According to r2SCAN+rVV10, orthorhombic GeS [Pnma] has a number of 4s electrons per germanium atom in filled states of 1.8, a normalized first moment of the occupied Ge 4s projected density of states about the VBM of -6.79 eV, a number of 4p electrons per germanium atom in filled states of 2.0, a number of 3p electrons per sulfur atom in filled states of 4.4 and a normalized first moment of the occupied S 3p projected density of states about the VBM of -3.56 eV.

At the DFT-r2SCAN level, Zn₃B₇O₁₃F boracite shows a number of 2p electrons per fluorine atom in filled states of 5.8 and a normalized first moment of the occupied F 2p projected density of states about the VBM of -3.31 eV.

According to DFT-r2SCAN, CaWO4 [P2/c] has a number of 5d electrons per tungsten atom in filled states of 3.0, a normalized first moment of the occupied W 5d projected density of states about the VBM of -3.89 eV, a number of 2p electrons per oxygen atom in filled states of 4.9 and a normalized first moment of the occupied O 2p projected density of states about the VBM of -2.12 eV.

According to r2SCAN+rVV10, C₁₃H₁₈O₂S₅ [C2/c] has a number of 3p electrons per sulfur atom in filled states of 3.8 and a normalized first moment of the occupied S 3p projected density of states about the VBM of -3.48 eV.

According to DFT-r2SCAN, Pt₄Ca₂P₃ [I4̄m2] has a number of 5d electrons per platinum atom in filled states of 9.0, a Pt 5d-band center vs. EF (occupied states) of -3.89 eV, a number of 3p electrons per phosphorus atom in filled states of 3.9 and a P 3p-band center vs. EF (occupied states) of -4.81 eV.

According to r2SCAN+rVV10, IrTl₂Br₂F₄ [C2/m] has a number of 6s electrons per thallium atom in filled states of 1.9, a normalized first moment of the occupied Tl 6s projected density of states about the VBM of -3.54 eV, a number of 6p electrons per thallium atom in filled states of 0.5, a normalized first moment of the occupied Tl 6p projected density of states about the VBM of -3.44 eV, a number of 5d electrons per iridium atom in filled states of 6.7 and a normalized first moment of the occupied Ir 5d projected density of states about the VBM of -3.37 eV.

According to r2SCAN+rVV10, Ba10As4O3 [I4/mmm] has a number of 5p electrons per barium atom in filled states of 5.9, a Ba 5p-band center vs. EF (occupied states) of -14.69 eV, a number of 4s electrons per arsenic atom in filled states of 1.8, an As 4s-band center vs. EF (occupied states) of -10.46 eV, a number of 4p electrons per arsenic atom in filled states of 4.8 and an As 4p-band center vs. EF (occupied states) of -2.50 eV.

According to DFT-r2SCAN, Pb₂Rb₂O₃ [I2₁3] has a number of 2p electrons per oxygen atom in filled states of 5.1 and a normalized first moment of the occupied O 2p projected density of states about the VBM of -2.12 eV.

According to DFT-r2SCAN, ZnCu₂PdTi [P2₁/m] has a number of 3d electrons per titanium atom in filled states of 3.0, a Ti 3d-band center vs. EF (occupied states) of -2.34 eV, a number of 4d electrons per palladium atom in filled states of 9.3, a Pd 4d-band center vs. EF (occupied states) of -3.87 eV, a number of 3d electrons per copper atom in filled states of 9.7 and a Cu 3d-band center vs. EF (occupied states) of -3.49 eV.

According to r2SCAN+U, U₅Na₇Si₄O₂₄ [P1̄] has a number of 2p electrons per oxygen atom in filled states of 4.8 and a normalized first moment of the occupied O 2p projected density of states about the VBM of -4.10 eV.

At the DFT-r2SCAN level, Ra₂Ag₅CmS₆ [C2/m] shows a number of 4d electrons per silver atom in filled states of 9.8, a normalized first moment of the occupied Ag 4d projected density of states about the VBM of -3.59 eV, a Cm 6d PDOS per atom integrated over occupied states of 1.9, a Cm 5f PDOS per atom integrated over occupied states of 7.2, an occupied Cm 5f band center relative to the VBM of -2.88 eV and a number of 3p electrons per sulfur atom in filled states of 5.0.

According to DFT-r2SCAN, VTiB₃ [Cmcm] has a number of 3d electrons per titanium atom in filled states of 2.9, a Ti 3d-band center vs. EF (occupied states) of -3.29 eV, a number of 3d electrons per vanadium atom in filled states of 3.9, a V 3d-band center vs. EF (occupied states) of -2.49 eV, a number of 2p electrons per boron atom in filled states of 2.6 and a B 2p-band center vs. EF (occupied states) of -4.98 eV.

At the r2SCAN+rVV10 level, AmK₄P₂S₈ [Ibam] shows a number of 3p electrons per sulfur atom in filled states of 4.7 and a normalized first moment of the occupied S 3p projected density of states about the VBM of -4.18 eV.

At the DFT-r2SCAN level, Tl₂NaSbO₆ [R3] shows a number of 5p electrons per antimony atom in filled states of 1.1, a normalized first moment of the occupied Sb 5p projected density of states about the VBM of -3.83 eV, a number of 2p electrons per oxygen atom in filled states of 5.0 and a normalized first moment of the occupied O 2p projected density of states about the VBM of -1.87 eV.

At the r2SCAN+U level, Ba2BiMnO6 [Fm-3m] shows a number of 5p electrons per barium atom in filled states of 5.9, a Ba 5p-band center vs. EF (occupied states) of -11.39 eV, a number of 6s electrons per bismuth atom in filled states of 1.1, a Bi 6s-band center vs. EF (occupied states) of -9.56 eV, a number of 6p electrons per bismuth atom in filled states of 1.2 and a Bi 6p-band center vs. EF (occupied states) of -5.28 eV.

At the DFT-r2SCAN level, Cu₉YLa₂ [R3̄m] shows a number of 5d electrons per lanthanum atom in filled states of 2.7, a La 5d-band center vs. EF (occupied states) of -2.43 eV, a number of 4f electrons per lanthanum atom in filled states of 0.2, a La 4f-band center vs. EF (occupied states) of -1.93 eV, a number of 4d electrons per yttrium atom in filled states of 2.1 and an Y 4d-band center vs. EF (occupied states) of -2.61 eV.

According to DFT-r2SCAN, Ir₂RhBa₄O₁₀ [Cmc2₁] has a number of 2p electrons per oxygen atom in filled states of 5.0 and a normalized first moment of the occupied O 2p projected density of states about the VBM of -3.60 eV.

At the DFT-r2SCAN level, Sc₃O₂Se₂ [C2/m] shows a number of 3d electrons per scandium atom in filled states of 1.5, a Sc 3d-band center vs. EF (occupied states) of -4.61 eV, a number of 2p electrons per oxygen atom in filled states of 5.0, an O 2p-band center vs. EF (occupied states) of -6.22 eV, a number of 4p electrons per selenium atom in filled states of 4.8 and a Se 4p-band center vs. EF (occupied states) of -4.52 eV.

At the DFT-r2SCAN level, ordered FrMg₀.₅Zn₁.₅F₆ [R3̄m] shows a number of 3d electrons per zinc atom in filled states of 9.7, a Zn 3d-band center vs. EF (occupied states) of -4.21 eV, a number of 2p electrons per fluorine atom in filled states of 5.7 and a F 2p-band center vs. EF (occupied states) of -2.18 eV.

At the DFT-r2SCAN level, Ti₂AlCa₃Si₃O₁₄F [P1̄] shows a number of 2p electrons per oxygen atom in filled states of 5.1, a normalized first moment of the occupied O 2p projected density of states about the VBM of -2.23 eV, a number of 2p electrons per fluorine atom in filled states of 5.7 and a normalized first moment of the occupied F 2p projected density of states about the VBM of -5.18 eV.

At the r2SCAN+rVV10 level, In₁₁Se₁₆ [P4̄m2] shows a number of 5s electrons per indium atom in filled states of 1.0, an In 5s-band center vs. EF (occupied states) of -7.05 eV, a number of 5p electrons per indium atom in filled states of 1.6, a number of 4p electrons per selenium atom in filled states of 4.5 and a Se 4p-band center vs. EF (occupied states) of -3.67 eV.

At the r2SCAN+rVV10 level, C₂₄H₁₈Cl₂N₂PdS₂ [P1̄] shows a number of 2p electrons per carbon atom in filled states of 2.8, a normalized first moment of the occupied C 2p projected density of states about the VBM of -5.52 eV, a number of 3p electrons per sulfur atom in filled states of 3.7, a normalized first moment of the occupied S 3p projected density of states about the VBM of -5.08 eV, a number of 3p electrons per chlorine atom in filled states of 5.6 and a normalized first moment of the occupied Cl 3p projected density of states about the VBM of -2.69 eV.

According to DFT-r2SCAN, RbCr2RhO8 [C2/m] has a number of 4p electrons per rubidium atom in filled states of 6.0, a normalized first moment of the occupied Rb 4p projected density of states about the VBM of -9.24 eV, a number of 3d electrons per chromium atom in filled states of 3.9, a normalized first moment of the occupied Cr 3d projected density of states about the VBM of -4.84 eV, a number of 4d electrons per rhodium atom in filled states of 7.0 and a normalized first moment of the occupied Rh 4d projected density of states about the VBM of -2.77 eV.

According to DFT-r2SCAN, InRhZr [P6̄2m] has a number of 5p electrons per indium atom in filled states of 2.3 and an In 5p-band center vs. EF (occupied states) of -2.73 eV.